Calculated properties

Formula  System  Theory  Remark  Result
a-InGaZnO₄ at a low density of 5.24 g/cm³  Ga atom (bonded to 4 O; 2.25 Å from the defect) at an O vacancy (charge +2; the missing O was bonded to 2 Ga and 1 Zn; nearest metals Ga at 2.2 Å, Zn at 2.3 Å, Ga at 2.6 Å, Zn at 3.0 Å and Ga at 3.3 Å)  HSE06 on r2SCAN geometries  such values missed their lab check; a learned potential made the glass; the structure isn't a minimum in HSE06; includes a lasting rearrangement of the glass  ⁷¹Ga C_Q 19.8 MHz
non-crystalline Ga₂O₃  Ga atom (bonded to 4 O; 2.32 Å from the defect) at interstitial H (charge +1; as a hydroxyl; nearest metals Ga at 2.2 Å, Ga at 2.3 Å, Ga at 2.6 Å, Ga at 2.9 Å and Ga at 2.9 Å)  DFT (r2SCAN)  such values missed their lab check; a learned potential made the glass; includes a lasting rearrangement of the glass  ⁷¹Ga C_Q -21.7 MHz; electric field gradient asymmetry parameter 0.52